AM05 predicts that a sheet of VReS4 (-2% biaxial strain in its plane) has an ionization potential (IP) of 5.73 eV. HSE06@PBE predicts that a 2D sheet of W$_{3}$MoTe$_{8}$ has an ionization potential (IP) of 4.81 eV. DFT (PBE) predicts that a 2D sheet of SiPS$_{3}$ has an ionization potential (IP) of 5.47 eV. rVV10 predicts that a sheet of GeSb2Se2Te2 (+2% uniaxial strain in its plane, at right angles to a shortest lattice vector, other dimensions held) (remark: doubtful) has an ionization potential (IP) of 4.59 eV. DFT (PBE) gives a sheet of Bi2Te2Se (+1% biaxial strain in its plane) (remark: doubtful) an ionization potential (IP) of 5.97 eV. DFT (PBEsol) predicts that a sheet of SnO (+4% uniaxial strain along a shortest lattice vector) has an ionization potential (IP) of 5.43 eV. HSE03 gives a 2D sheet of SnSSe (remark: doubtful) an ionization potential (IP) of 6.72 eV. HSE06@PBE predicts that a 2D sheet of Ge$_{2}$SSe has an ionization potential (IP) of 5.06 eV. WC gives a 2D sheet of InSb$_{3}$Se$_{6}$ (remark: doubtful) an ionization potential (IP) of 5.25 eV. DFT (PBEsol) predicts that a 2D sheet of hafnium(IV) selenide (uniaxially strained in-plane by +0.8%, normal to a shortest lattice vector) has an ionization potential (IP) of 5.47 eV. HSE06@PBE gives a 2D sheet of CdBiO$_{2}$Cl an ionization potential (IP) of 7.71 eV. PBE+D3 predicts that a 2D sheet of Bi$_{3}$SbTe$_{6}$ has an ionization potential (IP) of 5.18 eV. PBE+D2 predicts that a 2D sheet of indium(II) selenide has an ionization potential (IP) of 6.14 eV. RPBE predicts that a 2D sheet of CaPb$_{3}$I$_{8}$ (under an in-plane biaxial strain of +3%) has an ionization potential (IP) of 6.64 eV. HSE03 predicts that a 2D sheet of CoC$_{2}$N$_{2}$S$_{2}$ has an ionization potential (IP) of 5.79 eV. DFT (PBEsol) gives a 2D sheet of AsP an ionization potential (IP) of 4.54 eV. r2SCAN meta-GGA gives a 2D sheet of H$_{2}$FeO$_{2}$ (under an in-plane biaxial strain of -0.5%) an ionization potential (IP) of 1.22 eV. DFT-LDA predicts that a 2D sheet of ZrSeTe has an ionization potential (IP) of 6.07 eV. DFT (PBEsol) predicts that a sheet of MnBiSbSe4 has an ionization potential (IP) of 5.05 eV. DFT (PBEsol) predicts that a 2D sheet of WSeTe (under an in-plane biaxial strain of +2%) (remark: doubtful) has an ionization potential (IP) of 5.39 eV. PBEsol+U predicts that a 2D sheet of manganous chloride has an ionization potential (IP) of 7.23 eV. DFT (PBEsol) gives a sheet of InSbSe3 (remark: doubtful) an ionization potential (IP) of 5.29 eV. WC gives a 2D sheet of lead(II) selenite (under an in-plane biaxial strain of +1.5%) an ionization potential (IP) of 6.00 eV. r2SCAN meta-GGA gives a 2D sheet of indium trichloride an ionization potential (IP) of 8.57 eV. optB88-vdW gives a 2D sheet of ZrHfS$_{2}$Se$_{2}$ (with the lattice vectors of ZrPtS$_{2}$Se$_{2}$) an ionization potential (IP) of 5.81 eV. DFT-LDA predicts that a 2D sheet of MoSSe (uniaxially strained in-plane by +1.6%, normal to a shortest lattice vector) (remark: doubtful) has an ionization potential (IP) of 6.26 eV. HSE06@PBE gives a sheet of Mo3WS8 (+3.2% biaxial strain in its plane) an ionization potential (IP) of 5.86 eV. rSCAN gives a 2D sheet of copper difluoride (with the lattice vectors of AgF$_{2}$) an ionization potential (IP) of 7.88 eV. r2SCAN meta-GGA gives a 2D sheet of Mo$_{2}$SeTe$_{3}$ (remark: doubtful) an ionization potential (IP) of 5.28 eV. SCAN gives a 2D sheet of diantimony trisulfide an ionization potential (IP) of 6.09 eV. vdW-DF-C09 gives a sheet of TiSSe (remark: doubtful) an ionization potential (IP) of 6.36 eV. DFT (PBE) gives a sheet of InGaS2 an ionization potential (IP) of 6.30 eV.